First-principles data

When HfSn2Te6 (C2/m, #12) (-1% uniaxial strain along [001]) is calculated with r²SCAN+D3(BJ), the longest Sn bond length in the first coordination shell is 3.022 Å.

When O9Pb3SnTiZr (Cm, #8) (-0.5% biaxial strain in the (010) plane) is calculated with r²SCAN, the longest Sn bond length in the first coordination shell is 2.104 Å and the lattice strain perpendicular to the (010) planes is 0.334 %.

When ordered Sn0.5Ge0.5Se (Pmn2_1, #31) (-0.5% uniaxial strain along [100]) is calculated with r²SCAN+rVV10, the longest Sn bond length in the first coordination shell is 2.764 Å and the average strain perpendicular to the loading direction is 0.218 %.

We ran r²SCAN+rVV10 on Sn2SeTe (Pmn21) (+0.8% uniaxial strain along [100]) and found that its longest Sn bond length in the first coordination shell is 2.965 Å and its average strain perpendicular to the loading direction is -0.323 %.

When O4Sn3 (P2_1/c, #14) (-3% biaxial strain in the (100) plane) is calculated with r²SCAN+rVV10, the longest Sn bond length in the first coordination shell is 2.105 Å and the lattice strain perpendicular to the (100) planes is 1.914 %.

We ran r²SCAN on Ge2Si7Sn3 (Cm, #8) (-1.2% uniaxial strain along [001]) and found that its longest Sn bond length in the first coordination shell is 2.754 Å and its average strain perpendicular to the loading direction is 0.349 %.

We ran r²SCAN on Ta2SnO6 (C2/m) (-1.6% biaxial strain in the (001) plane) and found that its longest Sn bond length in the first coordination shell is 2.486 Å and its lattice strain perpendicular to the (001) planes is 1.593 %.

When Cu2Ni3Sn2 (C2/m) (+1.5% biaxial strain in the (001) plane) is calculated with r²SCAN, the longest Sn bond length in the first coordination shell is 2.593 Å and the lattice strain perpendicular to the (001) planes is -1.478 %.

When PSeSn (Pnna, #52) (-2% biaxial strain in the (001) plane) is calculated with r²SCAN+rVV10, the longest Sn bond length in the first coordination shell is 2.565 Å and the lattice strain perpendicular to the (001) planes is 2.301 %.

When Sn3Ge2 (Imm2) is calculated with r²SCAN, the longest Sn bond length in the first coordination shell is 2.827 Å.

When SnPt3Te8 (P2/m) (-4.5% biaxial strain in the (010) plane) is calculated with r²SCAN, the longest Sn bond length in the first coordination shell is 2.937 Å and the lattice strain perpendicular to the (010) planes is 2.485 %.

When Cd2Pb3S8Sn3 (Pmm2, #25) is calculated with r²SCAN, the longest Sn bond length in the first coordination shell is 3.181 Å.

We ran r²SCAN on Rh7Sn3 (C2/m, #12) (+3% uniaxial strain along [010]) and found that its longest Sn bond length in the first coordination shell is 3.268 Å and its average strain perpendicular to the loading direction is -1.075 %.

We ran HSE on Ca3F2Sn (Cmcm, #63) (at 1.5 GPa) and found that its longest Sn bond length in the first coordination shell is 3.477 Å and its ΔV/V_0 is -3.183 %.

We ran r²SCAN+D3(BJ) on Br2I2Sn (C2/c, #15) (at 2 GPa) and found that its longest Sn bond length in the first coordination shell is 2.655 Å and its ΔV/V_0 is -14.89 %.

When Mn3Sn2 (Pnma, #62) (-1.5% biaxial strain in the (001) plane) is calculated with GGA-PBEsol, the longest Sn bond length in the first coordination shell is 3.133 Å and the lattice strain perpendicular to the (001) planes is 1.075 %.